First-principles data

[rVV10] W7Ru (P-4m2) (remark: doubtful): N(E) within ~0.2 eV of EF = 0.733 states/eV per atom
[DFT (PBE)] orthorhombic Ni₃Cu₃Sn₂ (Pmm2), +2.4% (001) biaxial strain: N(E) within ~0.2 eV of EF = 0.503 states/eV per atom
[DFT (PBE)] orthorhombic FeCoPtNi (Pmmm), +1.5% biaxial (001) strain at constant perpendicular cell length: N(E) within ~0.2 eV of EF = 0.776 states/eV per atom, average vF = 3.289 10⁵ m/s, spin polarization near the Fermi level = -58.00 %, max. atomic spin moment ms = 3.011 μ_B, E_strain = 6.801 meV/atom, average in-plane normal stress (+ tensile, − compressive) = 6.504 GPa
[SCAN] tetragonal NiAgCu₂ (I-4m2), +2.4% strain applied along the [110] axis: N(E) within ~0.2 eV of EF = 0.441 states/eV per atom, average vF = 5.955 10⁵ m/s
[DFT (r2SCAN)] tetragonal CuSn₃O₄ (P4mm), +3% (001) biaxial strain: N(E) within ~0.2 eV of EF = 0.220 states/eV per atom
[DFT (PBE)] monoclinic LaZr₃Si₄ (Pm), -0.75% (001) biaxial strain: N(E) within ~0.2 eV of EF = 0.456 states/eV per atom, E_strain = 1.302 meV/atom, average in-plane normal stress (+ tensile, − compressive) = -1.416 GPa
[DFT (PBEsol)] AuTlTe2 (I-4m2), -1.5% biaxial strain in the (001) plane (remark: doubtful: the average over energy may be far from the value at the Fermi level itself, and can even change the other way): N(E) within ~0.2 eV of EF = 0.478 states/eV per atom
[rev-vdW-DF2] cubic TiAuPdSn (F-43m), at 15 GPa: N(E) within ~0.2 eV of EF = 0.552 states/eV per atom
[rSCAN] V3Ge (P63/mmc): N(E) within ~0.2 eV of EF = 0.843 states/eV per atom, spin polarization near the Fermi level = -28.15 %, max. atomic spin moment ms = 0.325 μ_B
[DFT (PBE)] Na (Im-3m): N(E) within ~0.2 eV of EF = 0.452 states/eV per atom, average vF = 10.83 10⁵ m/s
[LAK] tetragonal barium iron tantalate (P4/mmm), -3% (001) biaxial strain (remark: not the ground state): N(E) within ~0.2 eV of EF = 0.142 states/eV per atom, spin polarization near the Fermi level = -70.43 %, max. atomic spin moment ms = 4.005 μ_B
[rSCAN] monoclinic Li₄NiPdAs₄ (C2/m): N(E) within ~0.2 eV of EF = 0.171 states/eV per atom
[DFT (PBE)] anti-NiAs-type niobium(III) nitride: N(E) within ~0.2 eV of EF = 0.205 states/eV per atom, average vF = 4.490 10⁵ m/s, total energy with respect to the NaCl-type structure = -152.8 meV/atom
[DFT (PBEsol)] RuPdIr2Ge4 (Pm): N(E) within ~0.2 eV of EF = 0.394 states/eV per atom
[DFT (PBE)] V6OsGe (Pm-3), +3% uniaxial strain along [110], other dimensions held: N(E) within ~0.2 eV of EF = 0.901 states/eV per atom, E_strain = 11.58 meV/atom, uniaxial normal stress (compression negative) = 9.010 GPa
[DFT (LDA)] Ti4PtZn (C2/m): N(E) within ~0.2 eV of EF = 0.872 states/eV per atom